First-principles data

We ran harmonic transition-state theory on optB88-vdW//rev-vdW-DF2 on SiH3F* → SiH2F* + H* on the Ni/Si-terminated NiSi(010) surface (lattice parameters b < a < c) (remark: the same calculation in rev-vdW-DF2 missed its lab check on barriers; a bond is so stretched that an adsorbate may be little more than its pieces; the barrier may be too low, as DFT didn't follow the whole path) and found that its log₁₀(k_−1/s⁻¹), reverse step, per site with θ = 1 for each reacting adsorbate, T = 300 °C is 7.2.
When the reaction H2* → 2 H* on Al/Co-terminated CoAl(110) precovered with 14.3 Al per nm² (0.91 nm² cell) is calculated with harmonic transition-state theory on rev-vdW-DF2 (remark: this method missed its lab check on clean surfaces' barriers), the log₁₀(k_−1/s⁻¹), reverse step, per site with θ = 1 for each reacting adsorbate, T = 300 °C is 0.0 and the log10 of the reactive sticking coefficient at 300 °C is -6.9.
When the dissociation of adsorbed N2O into adsorbed N2 and O on CO-precovered Mo(110) (10.7 CO per nm²) (simulation cell of 1.12 nm² in the surface plane) is calculated with harmonic transition-state theory on r2SCAN+rVV10//rev-vdW-DF2 (remark: the same calculation in rev-vdW-DF2 missed its lab check on clean surfaces' barriers; the layer rearranges into a higher form than its reference, and a lower one may exist), the log₁₀(k_−1/s⁻¹), reverse step, per site with θ = 1 for each reacting adsorbate, T = 300 °C is -13.6.